First-principles data

ZB AlN containing 25% magnesium and 25% hafnium (cation basis), zero stress, one Al24Mg12Hf12N48 special quasirandom structure (SQS) by PBEsol (remark: not checked against measurements) => E − Ewz 161.9 meV per formula unit
O/Ru(0001) at θ = 1/4 ML, hcp hollow sites, (2×2), band of the skeletal bend at C bonded to three C, Pt and Ru (mixed with the rock of CH2 bonded to C and Ru; Pt-C stretch of CH3 bonded to Pt; the 2nd highest in wavenumber of 4 such; one mode per cell) at the reacting site after the step Pt(MeCp)Me3 → C9H15Pt* + H* (Pt(MeCp)Me3 dissociates at a C-H bond of the ring's methyl), A_cell = 1.0 nm² by r²SCAN+rVV10 (remark: not checked against measurements; the product may have lower forms) => IR intensity per cell from the dynamic dipole normal to the surface 21 km/mol
hydroxylated hexagonal La2O3(0001) surface at a coverage of 10.0 OH nm⁻², Ti atom (in Cl3Ti; bonded to 3 Cl, and to 3 O of the surface) of the adsorbed product of the step O-H* + TiCl4 → O-TiCl3* + HCl, adsorbed at an areal density of 0.83/nm² by HSE06 ΔSCF on r²SCAN+rVV10 geometries (remark: its lab check passed, but had no case like this; one of several forms of this termination; the surface is metastable, as it has a lower form; its calibration, in a metal, may not carry over; the product may have lower forms; a little less sure, as it converged slowly; less sure for a transition metal in a compound) => Ti 2p3/2 binding energy (referenced to the vacuum level of the adsorbate-free surface, calibrated to one measured line) 461.45 eV
rock salt zirconium nitride in Fm-3m, No. 225, vacancy-assisted diffusion of substitutional In on Zr sites, path: the lowest for long-range travel by r²SCAN (remark: a rival form or path lies close; not checked against measurements) => migration volume ΔVm = ∂Em/∂P 8.0 Å^3, strain derivative of the migration barrier for biaxial strain in the (001) plane (tensile positive), minimum over orientations -270 meV/%, highest slope of migration energy vs. tensile biaxial strain in the (001) plane among hop orientations -174 meV/%, lowest (signed) strain coefficient of the migration energy among orientations, under uniaxial tension along [100] -111 meV/%, maximum strain derivative of the migration barrier over orientations, uniaxial stress along [100] (tensile strain positive) -32 meV/%
amorphous gallium zinc oxide with an atomic Ga:Zn ratio of 1:1, O atom (bonded to 2 Ga and 1 Zn; 3.91 Å from the defect) at an O vacancy holding two H (charge +2; as one H on metal and a hydroxyl; the missing O was bonded to 2 Ga and 1 Zn; nearest metals Ga at 1.7 Å, Ga at 1.9 Å, Zn at 2.3 Å, Zn at 2.7 Å and Ga at 3.4 Å) by r²SCAN (remark: not checked against measurements; a learned potential made the glass; without the cell's charged background, about 0.2 eV higher per unit of positive charge; with the core hole its sign may differ) => initial-state contribution to the O 1s binding energy shift from the average over O atoms in the defect-free film -0.16 eV, ΔEB(O 1s, initial state) with respect to the same site in the defect-free cell 0.01 eV
amorphous indium zinc oxide with an atomic In:Zn ratio of 5:1, In atom (bonded to 5 O at 2.03 to 2.36 Å), melt-quench model no. 5, without defects by r²SCAN (remark: such values missed their lab check, which had only other elements; a learned potential made the glass) => ¹¹⁵In quadrupolar coupling constant C_Q -221 MHz, quadrupolar asymmetry 0.67
Zn,W-codoped polar orthorhombic ZrO2 (Pca2₁) with 3.12% Zn and 3.12% W on the cation sites, zero stress, single Zr30ZnWO64 SQS, homogeneous polarization switching via the tetragonal phase by PBEsol (remark: the same calculation in r2SCAN+rVV10 missed its lab check; real films switch at far lower fields) => intrinsic coercive field for forward switching, from the steepest slope of the energy path 6.3 MV/cm, backward intrinsic coercive field (maximum-slope estimate from the switching path) 10.0 MV/cm
4H-silicon carbide, Be–Ge defect pair (Be_{Si}–Ge_{Si}), 4H polytype, charge -1, spin 1/2, on the hexagonal site of Si and the hexagonal site of Si, about C1 symmetry, nucleus: Be with 3 C at 1.83 to 1.84 Å, part of the defect, 2.23 Å from the atom with the most spin by HSE06 => ⁹Be hyperfine tensor principal value of least absolute size 0.24 MHz, middle in absolute value of the three ⁹Be principal hyperfine couplings 4.43 MHz, ⁹Be hyperfine tensor principal value of greatest absolute size 4.80 MHz
bare wurtzite ZnO(10-10), ordered monolayer of the phosphonic acid C12H24F3O3P (R-PO(OH)2 → RPO3H* + H*, R = 12,12,12-trifluorododecyl, H* on a surface anion), 2.39 molecules per nm², 2 per cell by optB88-vdW on rev-vdW-DF2 geometries (remark: this kind of calculation missed its lab check; such changes were mostly too negative; protons moved, so the layer isn't quite the equation's product) => work function change upon coating (vacuum level shift, no band bending) 0.90 eV
amorphous In-Ga oxide (In:Ga = 2:1), In atom (neighbours O at 2.08, 2.12, 2.17, 2.20, 2.21 and 2.62 Å; nearest metal Ga at 3.13 Å; 2.52 Å from the defect) at an O vacancy (charge +2; the missing O was bonded to 3 In and 1 Ga; nearest metals In at 2.4 Å, Ga at 2.5 Å, In at 2.5 Å, In at 2.6 Å and Ga at 3.3 Å) by LAK ΔSCF on r²SCAN geometries (remark: not checked against measurements; a learned potential made the glass; includes a lasting rearrangement of the glass; without the cell's charged background, about 0.2 eV higher per unit of positive charge) => EB(In 3d) − ⟨EB(In 3d, defect-free film)⟩ 0.07 eV
monoclinic zirconium dioxide, S-on-O substitution, charge +3, spin 1/2, on the O site with 3 Zr at a mean 2.09 Å, about C1 symmetry, nucleus: O with 4 Zr at 2.07 to 2.30 Å, 2.61 Å from the atom with the most spin by HSE06 (remark: this charge is never the stable one) => ¹⁷O A-tensor eigenvalue of smallest magnitude -2.18 MHz, intermediate-magnitude principal value of the ¹⁷O hyperfine tensor -2.32 MHz, ¹⁷O principal hyperfine coupling constant (largest in magnitude) -10.0 MHz, core-polarization contribution to the ¹⁷O isotropic hyperfine coupling constant 1.90 MHz
α-Al2O3 in R-3c, C on O's site next to F on O's site, charge -3, atom: Al with 1 F at 1.89 Å, 2 O at 1.89 to 1.96 Å and 1 C at 2.07 Å, part of the defect by PBEsol ΔSCF on r²SCAN geometries (remark: such values missed their lab check, which had only other elements) => Al 2p BE shift vs. pristine crystal -2.56 eV
tetragonal BaTiO3 in P4mm, Mo on Ba's site by DD-RSH-CAM (remark: the perfect host is probably unstable at 0 K) => classical CC-diagram barrier to nonradiative electron trapping by a defect of charge +4 0.18 eV
β-Ga2O3 (C2/m) with Ta on 4.17% of the Ga sites (1.6×10²¹ cm⁻³), periodic array of neutral dopants, site beside 6 O, at the undoped r2SCAN lattice, site symmetry m, no spin-orbit coupling by HSE06 on r²SCAN geometries (remark: not checked against measurements) => band center of the minority-spin Ta d impurity band in the conduction band relative to E_VBM 6.50 eV, E_min − E_VBM of the minority-spin Ta d level in the conduction band 6.25 eV, upper edge of the minority-spin Ta d resonance in the conduction band relative to the VBM 6.83 eV, filling fraction of the minority-spin Ta d level resonant with the conduction band 0.0 %, Ta site projection of the spin-minority Ta d-derived conduction-band state 60 %
reaction Ru(acac)3* → Ru(CH3C(O)CC(CH3)O)(acac)2* + H* on Al-terminated RuAl(100) precovered with 22.3 Ru per nm², 1.61 nm² cell, acac: acetylacetonate by r²SCAN+rVV10//rev-vdW-DF2 (remark: the same calculation in rev-vdW-DF2 missed its lab check on clean surfaces' barriers; may include the slab's own magnetism; the search may have missed a lower arrangement of the layer; it binds differently on the clean surface) => transition-state energy relative to that on the clean surface, both referenced to the gas phase -5.22 eV
Pt(111) with adsorbed CHNC by rev-vdW-DF2 (remark: this method missed its lab check) => energy of formation from CH4(g), NH3(g) and H2(g) 3.62 eV